DFT results

[r2SCAN meta-GGA] tetragonal LaAu5In [P4/nmm, No. 129]: Fermi-level DOS including spin-orbit effects = 0.45 per eV per atom
[r2SCAN meta-GGA] cubic Cs2RbHgF6 [Fm-3m, No. 225]: shortest Hg–F distance = 2.17 Å, shortest Rb–F distance = 2.61 Å, shortest Cs–F distance = 3.39 Å
[r²SCAN+rVV10] TlPtH2Cl8 [C2/m]: formation enthalpy = -0.71 eV per atom
[r2SCAN meta-GGA] cubic ScRhIrGa [F-43m, No. 216]: elastic stiffness C11 = 310 GPa, elastic stiffness C12 = 140 GPa, elastic stiffness C44 = 103 GPa
[r2SCAN meta-GGA] La3Ir4Sn4 [I-43m]: Fermi-level DOS including spin-orbit effects = 0.22 per eV per atom
[r2SCAN meta-GGA] monoclinic BiCuMgS3 [P2_1/m, No. 11]: average Bi Bader charge = 1.41 e, average Cu Bader charge = 0.43 e, average Mg Bader charge = 1.70 e, average S Bader charge = -1.18 e
[r2SCAN meta-GGA] tetragonal FeRh4Pt [P4/mmm, No. 123]: DOS at the Fermi level = 1.06 per eV per atom
[r2SCAN meta-GGA] tetragonal Y5CoRh4 [P4/mmm, No. 123]: cell volume per atom = 19.9 Å³/atom
[r²SCAN+rVV10] orthorhombic TlAuUSe3 [Cmcm, No. 63]: electron effective mass for density of states calculations = 2.0 m₀, Nc at 300 K = 7e+19 per cm³, energy of the next same-spin conduction band above the lowest conduction band = 0.15 eV, energy distance to the bottom of the conduction band of opposite spin = 0.97 eV, effective mass of a hole (m*h) = 2.5 m₀, effective hole mass for density of states calculations = 1.7 m₀
[r²SCAN+rVV10] triclinic C10H14Cl2N8O3 [P-1, No. 2]: average Bader volume of C = 6.6 Å3, average Bader volume of H = 4.7 Å3, average Bader volume of O = 18.0 Å3, average Bader volume of N = 14.4 Å3, average Bader volume of Cl = 30.2 Å3
[HSE06 hybrid DFT] skutterudite ThOs4P12: calculated direct gap Eg^dir = 1.23 eV, calculated fundamental gap including spin–orbit effects = 0.73 eV, calculated direct band gap with SOC = 1.02 eV
[r2SCAN meta-GGA] tetragonal NaMgAlH6 [P4_2nm, No. 102]: cell volume per atom = 10.1 Å³/atom
[r2SCAN meta-GGA] RbAgYF5 [C2/c]: main component Vzz of the EFG tensor at Rb = -4.50 ×10²¹ V/m², ηQ(Rb) = 0.17, absolute value of eQV_zz/h at the rubidium nucleus = 14.5 MHz, highest nuclear quadrupole resonance frequency of rubidium = 7.30 MHz, main component Vzz of the EFG tensor at Ag = 7.97 ×10²¹ V/m², ηQ(Ag) = 0.24
[r2SCAN meta-GGA] monoclinic AgPd2F6 [C2/m, No. 12]: total magnetic moment per atom = 0.11 Bohr magnetons per atom
[r²SCAN+rVV10] La3RhSb [Pnma]: shortest La–Rh distance = 2.56 Å, shortest La–Sb distance = 3.36 Å
[HSE06 hybrid DFT] PbNbS2 [P63/mmc]: calculated fundamental gap including spin–orbit effects = 0.00 eV
[r2SCAN meta-GGA] orthorhombic RbIr2F11 [Ibam, No. 72]: distance to the convex hull = 17 meV/atom, E_coh per atom = 3.66 eV per atom, D_calc = 4.40 g/cm^3, heat of formation with spin-orbit effects included = -1.921 eV per atom
[r²SCAN+U+rVV10] KTlCoCl4 [P21/m]: m* of holes at 9° from the a-axis = 2.5 m₀, hole mass along the b-axis = 7.5 m₀, mh at 9° to the (001) plane normal = 13 m₀
[r2SCAN meta-GGA] monoclinic TaW5 [C2/m, No. 12]: bare Drude plasma energy = 6.49 eV, lowest of the three principal unscreened plasma energies = 6.32 eV, opaque-surface solar absorptance α_sol = 38 %, visible transmittance T_vis at a film thickness of 10 nm = 20 %, width of the hyperbolic frequency range = 0.00 eV, mean imaginary part of the interband dielectric function from 800 to 2500 nm = 31
[r²SCAN+rVV10] triclinic Zn2InF8 [P-1, No. 2]: average Bader volume of Zn = 8.4 Å3, average Bader volume of In = 11.0 Å3, average Bader volume of F = 13.9 Å3
[r2SCAN meta-GGA] rhombohedral Ba4MgIn2 [R-3m, No. 166]: absorption cross section per unit volume of a small sphere in water from 400 to 700 nm = 28 μm²/μm³, absorption cross section per unit volume of a small sphere in water from 700 to 1350 nm = 9.0 μm²/μm³
[r2SCAN meta-GGA] monoclinic Li3ReH8 [Cm, No. 8]: cell volume per atom = 8.2 Å³/atom
[r2SCAN meta-GGA] monoclinic BiSnO2F [P2_1/m, No. 11]: average Bader volume of Bi = 19.9 Å3, average Bader volume of Sn = 27.0 Å3, average Bader volume of O = 12.8 Å3, average Bader volume of F = 12.7 Å3
[r2SCAN meta-GGA] monoclinic RhPd2Pt2 [C2/m, No. 12]: minimum Pt–Pt interatomic distance = 2.74 Å, minimum Pd–Pd interatomic distance = 2.75 Å, shortest Rh–Pt distance = 2.76 Å
[r2SCAN meta-GGA] orthorhombic ErFe4Ge2 [Pnnm, No. 58]: minimum Fe–Fe interatomic distance = 2.39 Å, shortest Fe–Ge distance = 2.42 Å, shortest Er–Ge distance = 2.95 Å
[r2SCAN meta-GGA] tetragonal InSn4S5 [I4/m, No. 87]: Fermi-level DOS including spin-orbit effects = 0.17 per eV per atom
[HSE06 hybrid DFT] orthorhombic FeWO4 (iron tungstate) [Pbcn, No. 60]: calculated bandgap = 2.00 eV
[r²SCAN+rVV10 shifted to the HSE06 gap] NpHBr2 [P63/mmc]: refractive index extrapolated to infinite wavelength = 2.06, optical dielectric constant = 4.25, 589 nm refractive index = 2.12, long-wavelength birefringence = 0.099, Δn(589 nm) = 0.120, reciprocal dispersive power = 24
[r²SCAN shifted to the HSE06 gap] Ca2AgZnF8 [P-1]: direct optical absorption onset E_onset at 1 μm⁻¹ = 3.46 eV, calculated absorption onset relative to the band gap = 0.41 eV, direct optical absorption onset E_onset at 10 μm⁻¹ = 4.82 eV, direct absorption coefficient at 589 nm = 0.00 per μm, theoretical maximum power conversion efficiency of a 0.5 μm thick solar cell from direct absorption = 1.1 %
[r2SCAN meta-GGA] SnP2O7 [Pa-3]: occupation n_2p per O atom = 5.1, occupied O 2p band centre relative to the VBM = -2.78 eV
[r2SCAN meta-GGA] tetragonal BaCu2Au9 [I4_1/amd, No. 141]: (ρλ)_max (worst transport axis) = 21.7 ×10⁻¹⁶ Ω m²
[r²SCAN+rVV10] orthorhombic Hg2PCl [Pmma, No. 51]: occupation n_5d per Hg atom = 9.9, occupied Hg 5d band centre relative to the VBM = -6.12 eV, occupation n_3p per P atom = 4.2, occupied P 3p band centre relative to the VBM = -2.27 eV, occupation n_3p per Cl atom = 5.7, occupied Cl 3p band centre relative to the VBM = -1.99 eV